Calculated properties

| compound | case | method | remark | Ta 4f7/2 binding energy (referenced to the Fermi level, calibrated to one measured line) [eV] | ΔBE(Ta 4f7/2) vs. the substrate peak [eV] |
|---|---|---|---|---|---|
| Ta(110) (clean surface) | surface Ta atom (bonded to H and 10 Ta; level with the adsorbate-free surface's top heavy atom; one of 5 alike) beside reacted Si2H6 (split into H2Si2 (on Ta) and 4 × H (on Ta)), at a coverage of 0.81/nm² | RPBE ΔSCF on r²SCAN+rVV10 geometries | its lab check passed, but had no case like this; other products may be lower | 21.87 | 0.31 |